Computed values

## RbScTl2I6 in R3, Pb on the Tl site (site 1 of 2), substituted fraction x = 1/6
DFT (r2SCAN) results
cell parameter a: 8.407 angstrom
length of lattice vector c: 22.46 angstrom
average nearest-neighbor distance at the 6-coordinate dopant site: 3.272 angstrom
relative change in mean atomic volume: -1.909 %

## BaIr2 in P4332
DFT (r2SCAN) results
cell parameter a: 6.744 angstrom

## CoPt6Ni5 in P4/mmm
DFT (PBEsol) results
cell parameter a: 3.787 angstrom
length of lattice vector c: 10.77 angstrom

## Cd3SSeTe in Cc
hybrid DFT (HSE06) results
cell parameter a: 13.13 angstrom
length of lattice vector b: 7.596 angstrom
length of lattice vector c: 8.364 angstrom
D_calc: 5.370 g/cm3
average nearest-neighbor distance: 2.617 angstrom
conventional unit cell angle β: 121.4 deg

## HfZr2Ni4Bi4 in Fmm2
DFT (r2SCAN) results
cell parameter a: 8.760 angstrom
length of lattice vector b: 8.760 angstrom
length of lattice vector c: 12.22 angstrom

## Ta2Nb2Ru in I4/mmm, Ti on the Ta site, substituted fraction x = 1/10
DFT (r2SCAN) results
cell parameter a: 3.207 angstrom
length of lattice vector c: 16.43 angstrom
average nearest-neighbor distance at the 14-coordinate dopant site: 2.977 angstrom
relative change in mean atomic volume: -0.445 %

## Ca3MgN in Pm-3m
DFT (r2SCAN) results
cell parameter a: 5.000 angstrom

## PdHF6 in C2/m
r²SCAN+D3(BJ) results
cell parameter a: 5.013 angstrom
length of lattice vector b: 8.274 angstrom
length of lattice vector c: 5.159 angstrom

## WZn6 in Fm-3m, Ta on the W site, substituted fraction x = 1/4
DFT (r2SCAN) results
cell parameter a: 7.649 angstrom
average nearest-neighbor distance at the 12-coordinate dopant site: 2.735 angstrom
relative change in mean atomic volume: 1.342 %

## SrNiSi2 in P21/m
DFT (PBEsol) results
cell parameter a: 4.231 angstrom
length of lattice vector b: 4.005 angstrom
length of lattice vector c: 8.656 angstrom
D_calc: 4.727 g/cm3
average nearest-neighbor distance: 2.521 angstrom
average distance from Si to its 3 nearest neighbors: 2.377 angstrom

## Li2HgBr4 in P-42m, In on the Hg site, substituted fraction x = 1/4
DFT (r2SCAN) results
cell parameter a: 5.923 angstrom
length of lattice vector c: 5.898 angstrom
average nearest-neighbor distance at the 4-coordinate dopant site: 2.767 angstrom
relative change in mean atomic volume: 1.348 %

## Co9PdB4P2 in C2/m, two widely spaced dopants
DFT (r2SCAN) results
cell parameter a: 7.690 angstrom
length of lattice vector b: 10.20 angstrom
length of lattice vector c: 7.689 angstrom
minimum Pd–Pd separation: 5.437 angstrom